Relaxed structures from a DFT study of these cases:
- bis(cyclopentadienyl)ruthenium adsorbed on Si(100)-(2×1), with one OH and one H on each dimer, and every OH on the same side of the row
- the reaction O-H* + RuCp2 → O-Ru(C5H5)* + CpH (RuCp2 = bis(cyclopentadienyl)ruthenium) on Si(100)-(2×1), with one OH and one H on each dimer, and every OH on the same side of the row
- the reaction Si-H* + RuCp2 → Si-Ru(C5H5)* + CpH (with further changes of bonds; RuCp2 = bis(cyclopentadienyl)ruthenium) on Si(100)-(2×1), with one OH and one H on each dimer, and every OH on the same side of the row

They can include metastable forms and reference structures, such as a clean host or a free molecule. Learned potentials proposed many of the starting structures, and made any amorphous part.

A slab (C5H28O4RuSi56), relaxed in r2SCAN+rVV10 with the first 32 atoms held:
94
Lattice="10.8715 0 0 0 10.8715 0 0 0 32.5" pbc="T T F"
H 0.806 0.806 6.005
H 6.239 0.804 6
H 1.912 1.912 6.005
H 7.35 1.914 6
H 3.524 3.524 6.005
H 8.957 3.522 6
H 4.63 4.63 6.005
H 10.068 4.632 6
H 0.804 6.239 6
H 6.242 6.242 6.005
H 7.348 7.348 6.005
H 1.914 7.35 6
H 3.522 8.957 6
H 8.959 8.959 6.005
H 4.632 10.068 6
H 10.066 10.066 6.005
Si 0 0 6.928
Si 5.436 0 6.928
Si 2.718 2.718 6.928
Si 8.154 2.718 6.928
Si 0 5.436 6.928
Si 5.436 5.436 6.928
Si 2.718 8.154 6.928
Si 8.154 8.154 6.928
Si 4.077 1.359 8.287
Si 9.513 1.359 8.287
Si 1.359 4.077 8.287
Si 6.795 4.077 8.287
Si 4.077 6.795 8.287
Si 9.513 6.795 8.287
Si 1.359 9.513 8.287
Si 6.795 9.513 8.287
Si 8.135 0.019 9.648
Si 5.464 2.697 9.645
Si 10.849 2.739 9.639
Si 8.172 5.413 9.64
Si 2.696 5.46 9.642
Si 0.023 8.14 9.649
Si 5.413 8.177 9.642
Si 2.733 10.849 9.644
Si 1.346 1.354 10.924
Si 4.082 4.083 10.917
Si 6.791 6.793 10.92
Si 9.519 9.521 10.941
Si 6.801 1.358 11.082
Si 9.506 4.068 11.067
Si 1.367 6.802 11.078
Si 4.074 9.512 11.075
Si 2.744 2.692 12.217
Si 8.174 8.127 12.239
Si 10.859 0.022 12.281
Si 5.43 5.442 12.251
Si 0.012 5.416 12.446
Si 8.164 2.713 12.484
Si 2.73 8.153 12.488
Si 5.439 10.862 12.468
Si 4.012 1.412 13.727
Si 1.444 3.986 13.668
Si 6.719 4.137 13.711
Si 9.458 6.808 13.717
Si 6.875 9.433 13.695
Si 1.306 9.594 13.726
Si 9.568 1.313 13.801
Si 4.152 6.732 13.766
Si 4.932 3.215 14.93
Si 3.198 4.907 14.926
Si 7.653 5.913 14.927
Si 10.37 8.63 14.871
Si 8.676 10.304 14.943
Si 2.213 0.512 14.955
Si 0.522 2.251 14.966
Si 5.975 7.659 14.954
H 5.297 2.86 16.336
H 8 5.495 16.317
H 2.592 0.137 16.353
H 0.083 8.454 16.404
O 0.142 2.785 16.495
O 2.599 5.225 16.461
O 5.581 8.113 16.514
O 8.458 10.287 16.565
H 0.76 3.44 16.84
H 6.139 8.829 16.843
H 3.191 5.718 17.038
Ru 9.543 8.788 17.335
H 9.885 5.93 17.684
C 9.716 6.838 18.242
H 7.482 7.034 18.2
C 8.436 7.43 18.52
H 0.906 7.539 18.726
C 10.711 7.681 18.801
C 8.642 8.627 19.281
C 10.059 8.801 19.408
H 7.881 9.299 19.647
H 10.555 9.637 19.878

A slab (H24O4Si56), relaxed in r2SCAN+rVV10 with the first 32 atoms held:
84
Lattice="10.8715 0 0 0 10.8715 0 0 0 32.5" pbc="T T F"
H 0.806 0.806 6.005
H 6.239 0.804 6
H 1.912 1.912 6.005
H 7.35 1.914 6
H 3.524 3.524 6.005
H 8.957 3.522 6
H 4.63 4.63 6.005
H 10.068 4.632 6
H 0.804 6.239 6
H 6.242 6.242 6.005
H 7.348 7.348 6.005
H 1.914 7.35 6
H 3.522 8.957 6
H 8.959 8.959 6.005
H 4.632 10.068 6
H 10.066 10.066 6.005
Si 0 0 6.928
Si 5.436 0 6.928
Si 2.718 2.718 6.928
Si 8.154 2.718 6.928
Si 0 5.436 6.928
Si 5.436 5.436 6.928
Si 2.718 8.154 6.928
Si 8.154 8.154 6.928
Si 4.077 1.359 8.287
Si 9.513 1.359 8.287
Si 1.359 4.077 8.287
Si 6.795 4.077 8.287
Si 4.077 6.795 8.287
Si 9.513 6.795 8.287
Si 1.359 9.513 8.287
Si 6.795 9.513 8.287
Si 8.131 0.023 9.644
Si 5.457 2.696 9.643
Si 10.849 2.741 9.644
Si 8.176 5.415 9.643
Si 2.695 5.458 9.643
Si 0.021 8.132 9.643
Si 5.413 8.176 9.643
Si 2.74 10.851 9.643
Si 1.358 1.359 10.922
Si 4.074 4.075 10.921
Si 6.794 6.795 10.921
Si 9.51 9.511 10.922
Si 6.794 1.36 11.079
Si 9.514 4.078 11.079
Si 1.359 6.796 11.079
Si 4.078 9.514 11.079
Si 2.725 2.708 12.244
Si 5.447 5.422 12.237
Si 8.16 8.143 12.243
Si 0.01 10.858 12.239
Si 8.158 2.716 12.475
Si 0.004 5.434 12.478
Si 2.722 8.151 12.475
Si 5.44 10.869 12.479
Si 9.585 1.279 13.714
Si 4.013 1.424 13.731
Si 1.43 4 13.724
Si 6.732 4.141 13.73
Si 4.149 6.713 13.711
Si 9.449 6.86 13.73
Si 6.866 9.435 13.725
Si 1.296 9.577 13.732
Si 2.217 0.504 14.942
Si 0.492 2.208 14.942
Si 4.936 3.22 14.941
Si 3.219 4.929 14.945
Si 7.654 5.938 14.94
Si 5.927 7.64 14.941
Si 10.371 8.655 14.942
Si 8.654 10.365 14.945
H 2.58 0.14 16.345
H 5.3 2.855 16.344
H 8.017 5.572 16.344
H 10.733 8.288 16.344
O 10.82 2.589 16.471
O 2.703 5.327 16.477
O 5.38 8.014 16.471
O 8.135 10.76 16.477
H 8.657 0.553 16.938
H 3.245 5.97 16.945
H 0.487 3.212 16.969
H 5.912 8.639 16.972

A slab (C5H28O4RuSi56), relaxed in r2SCAN+rVV10 with the first 32 atoms held:
94
Lattice="10.8715 0 0 0 10.8715 0 0 0 32.5" pbc="T T F"
H 0.806 0.806 6.005
H 6.239 0.804 6
H 1.912 1.912 6.005
H 7.35 1.914 6
H 3.524 3.524 6.005
H 8.957 3.522 6
H 4.63 4.63 6.005
H 10.068 4.632 6
H 0.804 6.239 6
H 6.242 6.242 6.005
H 7.348 7.348 6.005
H 1.914 7.35 6
H 3.522 8.957 6
H 8.959 8.959 6.005
H 4.632 10.068 6
H 10.066 10.066 6.005
Si 0 0 6.928
Si 5.436 0 6.928
Si 2.718 2.718 6.928
Si 8.154 2.718 6.928
Si 0 5.436 6.928
Si 5.436 5.436 6.928
Si 2.718 8.154 6.928
Si 8.154 8.154 6.928
Si 4.077 1.359 8.287
Si 9.513 1.359 8.287
Si 1.359 4.077 8.287
Si 6.795 4.077 8.287
Si 4.077 6.795 8.287
Si 9.513 6.795 8.287
Si 1.359 9.513 8.287
Si 6.795 9.513 8.287
Si 5.459 2.701 9.642
Si 10.849 2.728 9.637
Si 8.161 5.427 9.643
Si 2.71 5.455 9.637
Si 0.014 8.139 9.64
Si 2.741 10.843 9.639
Si 8.131 0.022 9.652
Si 5.417 8.175 9.655
Si 1.357 1.341 10.917
Si 4.094 4.086 10.932
Si 9.502 9.504 10.939
Si 9.497 4.068 11.044
Si 1.371 6.799 11.045
Si 6.798 6.805 10.956
Si 6.792 1.372 11.082
Si 4.072 9.515 11.086
Si 2.733 2.697 12.215
Si 5.444 5.444 12.285
Si 8.155 8.16 12.304
Si 0.001 10.852 12.251
Si 0.026 5.402 12.389
Si 5.428 0.018 12.476
Si 8.142 2.747 12.481
Si 2.707 8.145 12.473
Si 9.57 1.306 13.698
Si 4.006 1.442 13.735
Si 1.422 3.986 13.661
Si 9.516 6.785 13.689
Si 1.271 9.539 13.749
Si 6.841 9.471 13.738
Si 6.756 4.183 13.793
Si 4.116 6.731 13.75
Si 2.2 0.496 14.928
Si 0.493 2.214 14.913
Si 3.155 4.927 14.945
Si 10.289 8.658 14.918
Si 8.639 10.415 14.933
Si 4.911 3.252 14.974
Si 7.658 6.042 14.956
Si 5.891 7.694 14.958
H 10.597 5.711 15.445
Ru 9.588 6.761 16.131
H 2.561 0.165 16.343
H 5.243 2.862 16.379
H 1.768 5.799 16.444
O 0.015 2.616 16.462
O 2.572 5.26 16.476
O 5.447 8.178 16.493
O 8.165 10.845 16.48
H 5.7 9.08 16.713
H 8.603 0.757 16.828
H 0.596 3.257 16.885
H 7.285 7.665 17.895
H 9.482 9.195 17.908
C 8.716 5.946 18.047
C 8.305 7.319 17.958
C 9.466 8.118 17.96
H 8.064 5.088 18.098
C 10.133 5.916 18.126
C 10.612 7.256 18.062
H 0.77 7.569 18.14
H 10.741 5.031 18.23

A slab (C5H28O4RuSi56), relaxed in r2SCAN+rVV10 with the first 32 atoms held:
94
Lattice="10.8715 0 0 0 10.8715 0 0 0 32.5" pbc="T T F"
H 0.806 0.806 6.005
H 6.239 0.804 6
H 1.912 1.912 6.005
H 7.35 1.914 6
H 3.524 3.524 6.005
H 8.957 3.522 6
H 4.63 4.63 6.005
H 10.068 4.632 6
H 0.804 6.239 6
H 6.242 6.242 6.005
H 7.348 7.348 6.005
H 1.914 7.35 6
H 3.522 8.957 6
H 8.959 8.959 6.005
H 4.632 10.068 6
H 10.066 10.066 6.005
Si 0 0 6.928
Si 5.436 0 6.928
Si 2.718 2.718 6.928
Si 8.154 2.718 6.928
Si 0 5.436 6.928
Si 5.436 5.436 6.928
Si 2.718 8.154 6.928
Si 8.154 8.154 6.928
Si 4.077 1.359 8.287
Si 9.513 1.359 8.287
Si 1.359 4.077 8.287
Si 6.795 4.077 8.287
Si 4.077 6.795 8.287
Si 9.513 6.795 8.287
Si 1.359 9.513 8.287
Si 6.795 9.513 8.287
Si 5.458 2.69 9.64
Si 10.852 2.729 9.638
Si 8.169 5.431 9.642
Si 2.707 5.456 9.638
Si 0.006 8.138 9.642
Si 2.746 10.85 9.64
Si 8.129 0.02 9.654
Si 5.416 8.179 9.654
Si 1.364 1.348 10.921
Si 4.088 4.072 10.921
Si 6.809 6.817 10.947
Si 9.49 9.498 10.948
Si 9.503 4.07 11.046
Si 1.366 6.805 11.046
Si 6.779 1.355 11.089
Si 4.082 9.529 11.089
Si 2.724 2.712 12.238
Si 5.469 5.419 12.235
Si 0.017 10.838 12.236
Si 8.125 8.181 12.333
Si 0.03 5.407 12.401
Si 5.425 0.011 12.523
Si 8.145 2.728 12.457
Si 2.709 8.162 12.457
Si 9.584 1.293 13.654
Si 1.424 4.012 13.7
Si 4.144 6.724 13.654
Si 9.511 6.8 13.679
Si 3.985 1.452 13.763
Si 6.758 4.154 13.762
Si 1.283 9.55 13.763
Si 6.832 9.476 13.837
Si 0.453 2.241 14.92
Si 3.195 4.984 14.92
Si 7.665 6.005 14.911
Si 10.304 8.643 14.913
Si 2.169 0.523 14.972
Si 4.914 3.269 14.972
Si 5.878 7.624 14.956
Si 8.684 10.431 14.956
H 10.609 5.697 15.589
Ru 9.534 6.773 16.15
H 2.533 0.177 16.38
O 10.789 2.685 16.441
H 5.26 2.905 16.38
O 2.75 5.519 16.441
O 8.358 0.061 16.513
H 10.486 3.604 16.471
H 1.832 5.823 16.47
O 5.377 7.949 16.514
H 8.846 0.847 16.782
H 4.59 7.461 16.783
H 7.636 8.689 17.63
C 8.383 7.931 17.796
H 7.187 6.056 17.908
C 8.154 6.534 17.929
C 9.783 8.143 17.935
H 10.273 9.104 17.918
C 9.401 5.882 18.178
C 10.419 6.888 18.181
H 9.543 4.832 18.38
H 0.594 6.73 18.388

A slab (H24O4Si56), relaxed in r2SCAN+rVV10 with the first 32 atoms held:
84
Lattice="10.8715 0 0 0 10.8715 0 0 0 32.5" pbc="T T F"
H 0.806 0.806 6.006
H 6.239 0.804 6
H 1.912 1.912 6.006
H 7.35 1.914 6
H 3.524 3.524 6.006
H 8.957 3.522 6
H 4.63 4.63 6.006
H 10.068 4.632 6
H 0.804 6.239 6
H 6.242 6.242 6.006
H 7.348 7.348 6.006
H 1.914 7.35 6
H 3.522 8.957 6
H 8.959 8.959 6.006
H 4.632 10.068 6
H 10.066 10.066 6.006
Si 0 0 6.928
Si 5.436 0 6.928
Si 2.718 2.718 6.928
Si 8.154 2.718 6.928
Si 0 5.436 6.928
Si 5.436 5.436 6.928
Si 2.718 8.154 6.928
Si 8.154 8.154 6.928
Si 4.077 1.359 8.287
Si 9.513 1.359 8.287
Si 1.359 4.077 8.287
Si 6.795 4.077 8.287
Si 4.077 6.795 8.287
Si 9.513 6.795 8.287
Si 1.359 9.513 8.287
Si 6.795 9.513 8.287
Si 8.13 0.022 9.644
Si 5.452 2.691 9.644
Si 10.85 2.742 9.644
Si 8.181 5.42 9.643
Si 2.694 5.458 9.644
Si 0.016 8.127 9.643
Si 5.415 8.178 9.644
Si 2.745 10.856 9.644
Si 1.368 1.37 10.923
Si 4.066 4.068 10.923
Si 6.805 6.806 10.922
Si 9.502 9.503 10.922
Si 6.789 1.354 11.079
Si 9.519 4.085 11.079
Si 1.351 6.788 11.079
Si 4.082 9.519 11.079
Si 5.464 5.41 12.21
Si 0.026 10.844 12.21
Si 2.709 2.727 12.274
Si 8.146 8.162 12.273
Si 8.157 2.718 12.456
Si 0.003 5.434 12.499
Si 2.718 8.151 12.457
Si 5.444 10.864 12.495
Si 9.59 1.265 13.652
Si 4.011 1.425 13.734
Si 6.742 4.142 13.722
Si 4.171 6.717 13.651
Si 9.441 6.867 13.741
Si 1.294 9.566 13.722
Si 1.42 4.016 13.793
Si 6.859 9.448 13.789
Si 2.218 0.49 14.934
Si 0.469 2.161 14.929
Si 4.947 3.218 14.933
Si 3.277 4.966 14.929
Si 7.645 5.938 14.947
Si 10.369 8.663 14.947
Si 5.906 7.629 14.96
Si 8.678 10.401 14.96
H 2.565 0.132 16.344
H 5.304 2.872 16.344
H 8.008 5.553 16.344
H 10.754 8.3 16.344
O 8.291 0.061 16.481
O 10.692 2.397 16.458
O 3.043 5.613 16.459
O 5.373 8.009 16.481
H 8.856 0.772 16.806
H 4.657 7.446 16.799
H 0.423 2.656 17.16
H 2.822 5.004 17.168

A slab (C5H28O4RuSi56), relaxed in r2SCAN+rVV10 with the first 32 atoms held:
94
Lattice="10.8715 0 0 0 10.8715 0 0 0 32.5" pbc="T T F"
H 0.806 0.806 6.006
H 6.239 0.804 6
H 1.912 1.912 6.006
H 7.35 1.914 6
H 3.524 3.524 6.006
H 8.957 3.522 6
H 4.63 4.63 6.006
H 10.068 4.632 6
H 0.804 6.239 6
H 6.242 6.242 6.006
H 7.348 7.348 6.006
H 1.914 7.35 6
H 3.522 8.957 6
H 8.959 8.959 6.006
H 4.632 10.068 6
H 10.066 10.066 6.006
Si 0 0 6.928
Si 5.436 0 6.928
Si 2.718 2.718 6.928
Si 8.154 2.718 6.928
Si 0 5.436 6.928
Si 5.436 5.436 6.928
Si 2.718 8.154 6.928
Si 8.154 8.154 6.928
Si 4.077 1.359 8.287
Si 9.513 1.359 8.287
Si 1.359 4.077 8.287
Si 6.795 4.077 8.287
Si 4.077 6.795 8.287
Si 9.513 6.795 8.287
Si 1.359 9.513 8.287
Si 6.795 9.513 8.287
Si 8.131 0.021 9.646
Si 5.461 2.691 9.641
Si 10.849 2.742 9.643
Si 8.173 5.42 9.645
Si 2.694 5.459 9.642
Si 0.016 8.135 9.645
Si 5.415 8.177 9.646
Si 2.744 10.848 9.642
Si 1.362 1.359 10.915
Si 4.079 4.074 10.91
Si 6.797 6.803 10.932
Si 9.505 9.511 10.932
Si 6.794 1.354 11.083
Si 9.509 4.08 11.076
Si 1.355 6.797 11.075
Si 4.082 9.515 11.083
Si 2.733 2.707 12.231
Si 5.445 5.419 12.23
Si 0.015 10.864 12.234
Si 8.153 8.155 12.273
Si 8.157 2.714 12.471
Si 10.87 5.437 12.473
Si 2.72 8.15 12.47
Si 5.445 10.864 12.494
Si 9.592 1.286 13.707
Si 4.013 1.426 13.73
Si 1.437 4.005 13.697
Si 6.726 4.136 13.723
Si 4.15 6.713 13.701
Si 9.45 6.857 13.747
Si 1.299 9.579 13.723
Si 6.862 9.443 13.778
Si 2.22 0.5 14.939
Si 0.517 2.218 14.926
Si 4.928 3.224 14.941
Si 3.214 4.937 14.934
Si 7.64 5.931 14.936
Si 10.375 8.666 14.94
Si 5.915 7.633 14.965
Si 8.669 10.39 14.967
H 2.578 0.14 16.344
H 5.295 2.865 16.345
H 7.991 5.536 16.335
H 10.769 8.32 16.342
O 0.119 2.68 16.462
O 2.794 5.448 16.466
O 5.443 8.039 16.505
O 8.242 10.853 16.504
H 8.789 0.673 16.889
H 2.071 4.946 16.878
H 4.714 7.517 16.856
H 9.93 6.523 17.552
Ru 10.692 3.804 17.945
C 10.151 5.809 18.331
H 1.487 6.046 18.63
H 8.162 4.857 18.717
C 0.567 5.548 18.897
C 9.211 4.934 18.959
C 9.919 4.133 19.906
C 0.422 4.507 19.865
H 1.219 4.052 20.432
H 9.497 3.336 20.499

A slab (C5H28O4RuSi56), relaxed in r2SCAN+rVV10 with the first 32 atoms held:
94
Lattice="10.8715 0 0 0 10.8715 0 0 0 32.5" pbc="T T F"
H 0.806 0.806 6.006
H 6.239 0.804 6
H 1.912 1.912 6.006
H 7.35 1.914 6
H 3.524 3.524 6.006
H 8.957 3.522 6
H 4.63 4.63 6.006
H 10.068 4.632 6
H 0.804 6.239 6
H 6.242 6.242 6.006
H 7.348 7.348 6.006
H 1.914 7.35 6
H 3.522 8.957 6
H 8.959 8.959 6.006
H 4.632 10.068 6
H 10.066 10.066 6.006
Si 0 0 6.928
Si 5.436 0 6.928
Si 2.718 2.718 6.928
Si 8.154 2.718 6.928
Si 0 5.436 6.928
Si 5.436 5.436 6.928
Si 2.718 8.154 6.928
Si 8.154 8.154 6.928
Si 4.077 1.359 8.287
Si 9.513 1.359 8.287
Si 1.359 4.077 8.287
Si 6.795 4.077 8.287
Si 4.077 6.795 8.287
Si 9.513 6.795 8.287
Si 1.359 9.513 8.287
Si 6.795 9.513 8.287
Si 8.129 0.024 9.642
Si 5.445 2.7 9.647
Si 10.848 2.744 9.643
Si 8.176 5.423 9.645
Si 2.697 5.456 9.648
Si 0.023 8.12 9.64
Si 5.415 8.176 9.645
Si 2.748 10.852 9.64
Si 1.374 1.37 10.91
Si 4.063 4.072 10.943
Si 6.796 6.802 10.933
Si 9.51 9.501 10.906
Si 6.784 1.36 11.073
Si 9.516 4.09 11.077
Si 1.357 6.784 11.085
Si 4.081 9.513 11.081
Si 5.457 5.416 12.245
Si 0.04 10.837 12.186
Si 2.694 2.723 12.28
Si 8.157 8.165 12.259
Si 8.15 2.723 12.449
Si 5.435 0.004 12.485
Si 0.011 5.422 12.501
Si 2.725 8.144 12.469
Si 9.631 1.296 13.6
Si 3.995 1.419 13.735
Si 6.741 4.132 13.747
Si 4.162 6.719 13.706
Si 9.449 6.868 13.728
Si 1.31 9.581 13.717
Si 1.392 3.981 13.809
Si 6.866 9.464 13.763
Si 4.926 3.213 14.936
Si 3.231 4.947 14.947
Si 7.657 5.947 14.94
Si 10.382 8.667 14.927
Si 8.73 10.426 14.857
Si 2.206 0.499 14.954
Si 0.426 2.153 15.029
Si 5.934 7.651 14.957
H 2.597 0.085 16.337
H 5.269 2.836 16.343
H 8.04 5.61 16.344
H 10.722 8.336 16.345
O 8.457 0.232 16.408
O 10.716 2.377 16.508
O 2.925 5.517 16.49
O 5.505 8.121 16.496
H 4.804 7.597 16.9
H 7.795 10.656 16.944
H 2.353 4.966 17.032
Ru 9.03 2.065 17.58
H 6.908 3.955 17.635
C 7.575 3.399 18.278
H 9.371 4.75 18.428
H 6.398 1.541 18.71
C 8.885 3.824 18.7
C 7.303 2.115 18.848
C 9.443 2.772 19.487
C 8.464 1.709 19.57
H 10.43 2.757 19.926
H 8.595 0.771 20.089
